Simulation summary

PBEsol predicts that the (101)[010] symmetric tilt grain boundary in C11b WSi2 (pulled along its normal at 0 K with the lateral lattice held, 24-site bicrystal 3.2 Å across at its narrowest with boundaries 12 Å apart) (remark: not checked against measurements) has a change in the ideal tensile strength from the perfect crystal's (that being pulled the same way in its smallest cell) of -11.9 %. RPBE gives the Σ9 (114)[1-10] symmetric tilt grain boundary in bcc Mo (pulled along its normal at 0 K with the lateral lattice held, 36-site bicrystal 4.5 Å across at its narrowest with boundaries 14 Å apart) (remark: not checked against measurements) a change in the ideal tensile strength from the perfect crystal's (that being pulled the same way in its smallest cell) of -33.5 %.